DFT results

compound  system  functional  remark  result
P in place of Si at the interface of C54-TiSi2(010) on Si(001)  1.35×10¹⁴ per cm²  DFT-r2SCAN  a nearly equal site gives another shift; the contact is strongly strained; the reference site may not be converged; an idealized interface; this method failed its lab check  E_seg (from bulk Si) -0.94 eV; dopant segregation energy, C54 TiSi2 bulk to interface -0.16 eV; ΔE_part (C54-TiSi2 − Si) -0.78 eV
KTaxSb1−xO3 (x = 0.5)–Sr0.5Pb0.5Sn0.5Ge0.5O3 heterointerface, strained to SrTiO3 (001)  -  a dielectric-dependent hybrid + SOC  -  valence band lineup (first layer measured from the second layer) -1.179 eV; calculated E_g(first layer) 5.484 eV; calculated E_g(second layer) 2.537 eV
orthorhombic YFeO3(110)/β-TeO3(01-12) stack  -  r2SCAN+rVV10  -  W_sep 2.45 J/m²; shortest distance across the interface 1.87 angstrom; dipole potential step across the interface -2.69 eV
F-43m ZnSe(110) on P63/mmc MgMoN2(10-12)  -  r2SCAN+rVV10 with HSE06 band edges  -  valence band lineup (film measured from the substrate) -1.51 eV; conduction band lineup (film measured from the substrate) -0.45 eV
Ga–GaAs(100) interface  -  DFT-r2SCAN  -  γ_int 0.79 J/m²
LaSe–AlGaN2(0001) interface  -  r2SCAN with HSE06 band edges  this method failed its lab check  barrier height Φ_Bn 0.32 eV; barrier height Φ_Bp 3.87 eV
HfSiO4(101) (zircon type) covered by Pd(001)  -  r2SCAN+rVV10  this method failed a lab check: a work of adhesion's change between two substrates  W_sep 1.55 J/m²; effective work of adhesion min(W_sep, 2γ_metal) 1.55 J/m²; wetting angle 105 deg
Hg0.0625Zn0.9375S0.875Se0.125/Hg0.125Zn0.875S on ZnS(001)  -  HSE06 + SOC  -  conduction band lineup (second layer measured from the first layer) -0.170 eV; valence band lineup (first layer measured from the second layer) 0.084 eV; calculated E_g(first layer) 2.851 eV; calculated E_g(second layer) 2.765 eV